DFT results

## an isolated pair of neutral Ti and Zn atoms, lowest electronic state found, the interaction energy over the bare nuclei's repulsion
scalar-relativistic r2SCAN results
remark: not checked against measurements
V(r)/[Z₁Z₂e²/(4πε₀r)] at a separation of 0.5 Å: 0.0605
V(r)/[Z₁Z₂e²/(4πε₀r)] at a separation of 0.6 Å: 0.0381
V(r)/[Z₁Z₂e²/(4πε₀r)] at a separation of 0.7 Å: 0.0254
V(r)/[Z₁Z₂e²/(4πε₀r)] at a separation of 0.8 Å: 0.0177

## pair of neutral Li and Ta atoms in vacuum, lowest-energy state found, ratio of the interatomic potential to the unscreened nuclear repulsion
scalar-relativistic r2SCAN results
remark: not checked against measurements; lacks spin-orbit coupling, which matters here
V(r)/[Z₁Z₂e²/(4πε₀r)] at a separation of 1.3 Å: 0.00342
V(r)/[Z₁Z₂e²/(4πε₀r)] at a separation of 1.4 Å: 0.00254
V(r)/[Z₁Z₂e²/(4πε₀r)] at a separation of 1.5 Å: 0.00195
V(r)/[Z₁Z₂e²/(4πε₀r)] at a separation of 1.6 Å: 0.00148
V(r)/[Z₁Z₂e²/(4πε₀r)] at a separation of 1.8 Å: 0.000539
V(r)/[Z₁Z₂e²/(4πε₀r)] at a separation of 2 Å: -0.000113

## an isolated pair of neutral Zn and Pb atoms, lowest electronic state found, the interaction energy over the bare nuclei's repulsion
scalar-relativistic r2SCAN results
remark: not checked against measurements; lacks spin-orbit coupling, which matters here
V(r)/[Z₁Z₂e²/(4πε₀r)] at a separation of 1.8 Å: 0.000271
V(r)/[Z₁Z₂e²/(4πε₀r)] at a separation of 2 Å: 9.11e-05
V(r)/[Z₁Z₂e²/(4πε₀r)] at a separation of 2.2 Å: 1.55e-06
V(r)/[Z₁Z₂e²/(4πε₀r)] at a separation of 2.4 Å: -3.96e-05

## pair of neutral Ne and Si atoms in vacuum, lowest-energy state found, ratio of the interatomic potential to the unscreened nuclear repulsion
scalar-relativistic r2SCAN results
remark: not checked against measurements
V(r)/[Z₁Z₂e²/(4πε₀r)] at a separation of 2.4 Å: 0.000120
V(r)/[Z₁Z₂e²/(4πε₀r)] at a separation of 2.6 Å: 3.6e-05
V(r)/[Z₁Z₂e²/(4πε₀r)] at a separation of 2.8 Å: -4.4e-06

## pair of neutral Lu and W atoms in vacuum, lowest-energy state found, ratio of the interatomic potential to the unscreened nuclear repulsion
scalar-relativistic r2SCAN results
remark: not checked against measurements
V(r)/[Z₁Z₂e²/(4πε₀r)] at a separation of 0.9 Å: 0.00515
V(r)/[Z₁Z₂e²/(4πε₀r)] at a separation of 1 Å: 0.00337

## pair of neutral Mg and Ir atoms in vacuum, lowest-energy state found, ratio of the interatomic potential to the unscreened nuclear repulsion
scalar-relativistic r2SCAN results
remark: not checked against measurements
V(r)/[Z₁Z₂e²/(4πε₀r)] at a separation of 0.6 Å: 0.0335
V(r)/[Z₁Z₂e²/(4πε₀r)] at a separation of 0.7 Å: 0.0230
V(r)/[Z₁Z₂e²/(4πε₀r)] at a separation of 0.8 Å: 0.0162

## pair of neutral Sc and Pt atoms in vacuum, lowest-energy state found, ratio of the interatomic potential to the unscreened nuclear repulsion
scalar-relativistic r2SCAN results
remark: not checked against measurements; lacks spin-orbit coupling, which matters here
V(r)/[Z₁Z₂e²/(4πε₀r)] at a separation of 1 Å: 0.00600
V(r)/[Z₁Z₂e²/(4πε₀r)] at a separation of 1.1 Å: 0.00400
V(r)/[Z₁Z₂e²/(4πε₀r)] at a separation of 1.2 Å: 0.00261
V(r)/[Z₁Z₂e²/(4πε₀r)] at a separation of 1.3 Å: 0.00164
V(r)/[Z₁Z₂e²/(4πε₀r)] at a separation of 1.4 Å: 0.000952
V(r)/[Z₁Z₂e²/(4πε₀r)] at a separation of 1.5 Å: 0.000468

## pair of neutral Br and Ru atoms in vacuum, lowest-energy state found, ratio of the interatomic potential to the unscreened nuclear repulsion
scalar-relativistic r2SCAN results
remark: not checked against measurements
V(r)/[Z₁Z₂e²/(4πε₀r)] at a separation of 2.2 Å: -0.000315

## pair of neutral Si and Au atoms in vacuum, lowest-energy state found, ratio of the interatomic potential to the unscreened nuclear repulsion
scalar-relativistic r2SCAN results
remark: not checked against measurements
V(r)/[Z₁Z₂e²/(4πε₀r)] at a separation of 0.6 Å: 0.0333
V(r)/[Z₁Z₂e²/(4πε₀r)] at a separation of 0.7 Å: 0.0231
V(r)/[Z₁Z₂e²/(4πε₀r)] at a separation of 0.8 Å: 0.0163
V(r)/[Z₁Z₂e²/(4πε₀r)] at a separation of 0.9 Å: 0.0115
V(r)/[Z₁Z₂e²/(4πε₀r)] at a separation of 1 Å: 0.00789
V(r)/[Z₁Z₂e²/(4πε₀r)] at a separation of 1.1 Å: 0.00539

## pair of neutral Co and Ba atoms in vacuum, lowest-energy state found, ratio of the interatomic potential to the unscreened nuclear repulsion
scalar-relativistic r2SCAN results
remark: not checked against measurements; r2SCAN's free Co atom has a configuration that isn't the lowest in CCSD(T)
V(r)/[Z₁Z₂e²/(4πε₀r)] at a separation of 1 Å: 0.00657
V(r)/[Z₁Z₂e²/(4πε₀r)] at a separation of 1.1 Å: 0.00434
V(r)/[Z₁Z₂e²/(4πε₀r)] at a separation of 1.2 Å: 0.00286
V(r)/[Z₁Z₂e²/(4πε₀r)] at a separation of 1.3 Å: 0.00185
V(r)/[Z₁Z₂e²/(4πε₀r)] at a separation of 1.4 Å: 0.00116
V(r)/[Z₁Z₂e²/(4πε₀r)] at a separation of 1.5 Å: 0.000674

## pair of neutral Si and Fe atoms in vacuum, lowest-energy state found, ratio of the interatomic potential to the unscreened nuclear repulsion
scalar-relativistic r2SCAN results
remark: not checked against measurements
V(r)/[Z₁Z₂e²/(4πε₀r)] at a separation of 1.1 Å: 0.00705
V(r)/[Z₁Z₂e²/(4πε₀r)] at a separation of 1.2 Å: 0.00473
V(r)/[Z₁Z₂e²/(4πε₀r)] at a separation of 1.3 Å: 0.00305
V(r)/[Z₁Z₂e²/(4πε₀r)] at a separation of 1.4 Å: 0.00185
V(r)/[Z₁Z₂e²/(4πε₀r)] at a separation of 1.5 Å: 0.000965
V(r)/[Z₁Z₂e²/(4πε₀r)] at a separation of 1.6 Å: 0.000317

## pair of neutral He and Rh atoms in vacuum, lowest-energy state found, ratio of the interatomic potential to the unscreened nuclear repulsion
scalar-relativistic r2SCAN results
remark: not checked against measurements
V(r)/[Z₁Z₂e²/(4πε₀r)] at a separation of 1.3 Å: 0.00302
V(r)/[Z₁Z₂e²/(4πε₀r)] at a separation of 1.4 Å: 0.00195
V(r)/[Z₁Z₂e²/(4πε₀r)] at a separation of 1.5 Å: 0.00132
V(r)/[Z₁Z₂e²/(4πε₀r)] at a separation of 1.6 Å: 0.000968
V(r)/[Z₁Z₂e²/(4πε₀r)] at a separation of 1.8 Å: 0.000715
V(r)/[Z₁Z₂e²/(4πε₀r)] at a separation of 2 Å: 0.000474

## pair of neutral Li and Hg atoms in vacuum, lowest-energy state found, ratio of the interatomic potential to the unscreened nuclear repulsion
scalar-relativistic r2SCAN results
remark: not checked against measurements
V(r)/[Z₁Z₂e²/(4πε₀r)] at a separation of 0.9 Å: 0.0154
V(r)/[Z₁Z₂e²/(4πε₀r)] at a separation of 1 Å: 0.0113
V(r)/[Z₁Z₂e²/(4πε₀r)] at a separation of 1.1 Å: 0.00829
V(r)/[Z₁Z₂e²/(4πε₀r)] at a separation of 1.2 Å: 0.00616
V(r)/[Z₁Z₂e²/(4πε₀r)] at a separation of 1.3 Å: 0.00461
V(r)/[Z₁Z₂e²/(4πε₀r)] at a separation of 1.4 Å: 0.00347

## an isolated pair of neutral B and W atoms, lowest electronic state found, the interaction energy over the bare nuclei's repulsion
scalar-relativistic r2SCAN results
remark: not checked against measurements
V(r)/[Z₁Z₂e²/(4πε₀r)] at a separation of 0.15 Å: 0.304
V(r)/[Z₁Z₂e²/(4πε₀r)] at a separation of 0.2 Å: 0.223
V(r)/[Z₁Z₂e²/(4πε₀r)] at a separation of 0.25 Å: 0.170
V(r)/[Z₁Z₂e²/(4πε₀r)] at a separation of 0.3 Å: 0.133
V(r)/[Z₁Z₂e²/(4πε₀r)] at a separation of 0.35 Å: 0.105
V(r)/[Z₁Z₂e²/(4πε₀r)] at a separation of 0.4 Å: 0.0835

## pair of neutral Cu and In atoms in vacuum, lowest-energy state found, ratio of the interatomic potential to the unscreened nuclear repulsion
scalar-relativistic r2SCAN results
remark: not checked against measurements
V(r)/[Z₁Z₂e²/(4πε₀r)] at a separation of 2.2 Å: -0.000205

## pair of neutral As and Hg atoms in vacuum, lowest-energy state found, ratio of the interatomic potential to the unscreened nuclear repulsion
scalar-relativistic r2SCAN results
remark: not checked against measurements
V(r)/[Z₁Z₂e²/(4πε₀r)] at a separation of 1.4 Å: 0.00132
V(r)/[Z₁Z₂e²/(4πε₀r)] at a separation of 1.5 Å: 0.000908
V(r)/[Z₁Z₂e²/(4πε₀r)] at a separation of 1.6 Å: 0.000619
V(r)/[Z₁Z₂e²/(4πε₀r)] at a separation of 1.8 Å: 0.000276
V(r)/[Z₁Z₂e²/(4πε₀r)] at a separation of 2 Å: 0.000115
V(r)/[Z₁Z₂e²/(4πε₀r)] at a separation of 2.2 Å: 4.83e-05

## pair of neutral Co and Tl atoms in vacuum, lowest-energy state found, ratio of the interatomic potential to the unscreened nuclear repulsion
scalar-relativistic r2SCAN results
remark: not checked against measurements
V(r)/[Z₁Z₂e²/(4πε₀r)] at a separation of 0.35 Å: 0.0864
V(r)/[Z₁Z₂e²/(4πε₀r)] at a separation of 0.4 Å: 0.0673
V(r)/[Z₁Z₂e²/(4πε₀r)] at a separation of 0.45 Å: 0.0535
V(r)/[Z₁Z₂e²/(4πε₀r)] at a separation of 0.5 Å: 0.0429
V(r)/[Z₁Z₂e²/(4πε₀r)] at a separation of 0.6 Å: 0.0274
V(r)/[Z₁Z₂e²/(4πε₀r)] at a separation of 0.7 Å: 0.0177

## an isolated pair of neutral Ne and Ba atoms, lowest electronic state found, the interaction energy over the bare nuclei's repulsion
scalar-relativistic r2SCAN results
remark: not checked against measurements
V(r)/[Z₁Z₂e²/(4πε₀r)] at a separation of 2 Å: 0.000555
V(r)/[Z₁Z₂e²/(4πε₀r)] at a separation of 2.2 Å: 0.000281
V(r)/[Z₁Z₂e²/(4πε₀r)] at a separation of 2.4 Å: 0.000147
V(r)/[Z₁Z₂e²/(4πε₀r)] at a separation of 2.6 Å: 8.59e-05
V(r)/[Z₁Z₂e²/(4πε₀r)] at a separation of 2.8 Å: 5.94e-05
V(r)/[Z₁Z₂e²/(4πε₀r)] at a separation of 3 Å: 4.74e-05

## pair of neutral Si and Tl atoms in vacuum, lowest-energy state found, ratio of the interatomic potential to the unscreened nuclear repulsion
scalar-relativistic r2SCAN results
remark: not checked against measurements
V(r)/[Z₁Z₂e²/(4πε₀r)] at a separation of 0.25 Å: 0.162
V(r)/[Z₁Z₂e²/(4πε₀r)] at a separation of 0.3 Å: 0.124
V(r)/[Z₁Z₂e²/(4πε₀r)] at a separation of 0.35 Å: 0.0980
V(r)/[Z₁Z₂e²/(4πε₀r)] at a separation of 0.4 Å: 0.0782
V(r)/[Z₁Z₂e²/(4πε₀r)] at a separation of 0.45 Å: 0.0627
V(r)/[Z₁Z₂e²/(4πε₀r)] at a separation of 0.5 Å: 0.0507

## an isolated pair of neutral Ne and Nb atoms, lowest electronic state found, the interaction energy over the bare nuclei's repulsion
scalar-relativistic r2SCAN results
remark: not checked against measurements
V(r)/[Z₁Z₂e²/(4πε₀r)] at a separation of 0.5 Å: 0.0714
V(r)/[Z₁Z₂e²/(4πε₀r)] at a separation of 0.6 Å: 0.0480
V(r)/[Z₁Z₂e²/(4πε₀r)] at a separation of 0.7 Å: 0.0319
V(r)/[Z₁Z₂e²/(4πε₀r)] at a separation of 0.8 Å: 0.0218
V(r)/[Z₁Z₂e²/(4πε₀r)] at a separation of 0.9 Å: 0.0155
V(r)/[Z₁Z₂e²/(4πε₀r)] at a separation of 1 Å: 0.0114

## pair of neutral Rb and Zr atoms in vacuum, lowest-energy state found, ratio of the interatomic potential to the unscreened nuclear repulsion
scalar-relativistic r2SCAN results
remark: not checked against measurements; r2SCAN's free Zr atom has a configuration that isn't the lowest in CCSD(T)
V(r)/[Z₁Z₂e²/(4πε₀r)] at a separation of 1.1 Å: 0.00705
V(r)/[Z₁Z₂e²/(4πε₀r)] at a separation of 1.2 Å: 0.00523
V(r)/[Z₁Z₂e²/(4πε₀r)] at a separation of 1.3 Å: 0.00387
V(r)/[Z₁Z₂e²/(4πε₀r)] at a separation of 1.4 Å: 0.00287
V(r)/[Z₁Z₂e²/(4πε₀r)] at a separation of 1.5 Å: 0.00213
V(r)/[Z₁Z₂e²/(4πε₀r)] at a separation of 1.6 Å: 0.00156

## pair of neutral Pd and Re atoms in vacuum, lowest-energy state found, ratio of the interatomic potential to the unscreened nuclear repulsion
scalar-relativistic r2SCAN results
remark: not checked against measurements; lacks spin-orbit coupling, which matters here
V(r)/[Z₁Z₂e²/(4πε₀r)] at a separation of 1.8 Å: 9.2e-05
V(r)/[Z₁Z₂e²/(4πε₀r)] at a separation of 2 Å: -4.68e-05
V(r)/[Z₁Z₂e²/(4πε₀r)] at a separation of 2.2 Å: -0.000107

## pair of neutral Be and Hg atoms in vacuum, lowest-energy state found, ratio of the interatomic potential to the unscreened nuclear repulsion
scalar-relativistic r2SCAN results
remark: not checked against measurements
V(r)/[Z₁Z₂e²/(4πε₀r)] at a separation of 1.6 Å: 0.00151
V(r)/[Z₁Z₂e²/(4πε₀r)] at a separation of 1.8 Å: 0.000720
V(r)/[Z₁Z₂e²/(4πε₀r)] at a separation of 2 Å: 0.000288
V(r)/[Z₁Z₂e²/(4πε₀r)] at a separation of 2.2 Å: 6.41e-05
V(r)/[Z₁Z₂e²/(4πε₀r)] at a separation of 2.4 Å: -4.28e-05
V(r)/[Z₁Z₂e²/(4πε₀r)] at a separation of 2.6 Å: -8.61e-05

## pair of neutral V and Te atoms in vacuum, lowest-energy state found, ratio of the interatomic potential to the unscreened nuclear repulsion
scalar-relativistic r2SCAN results
remark: not checked against measurements
V(r)/[Z₁Z₂e²/(4πε₀r)] at a separation of 0.3 Å: 0.134
V(r)/[Z₁Z₂e²/(4πε₀r)] at a separation of 0.35 Å: 0.106
V(r)/[Z₁Z₂e²/(4πε₀r)] at a separation of 0.4 Å: 0.0849
V(r)/[Z₁Z₂e²/(4πε₀r)] at a separation of 0.45 Å: 0.0694
V(r)/[Z₁Z₂e²/(4πε₀r)] at a separation of 0.5 Å: 0.0570
V(r)/[Z₁Z₂e²/(4πε₀r)] at a separation of 0.6 Å: 0.0374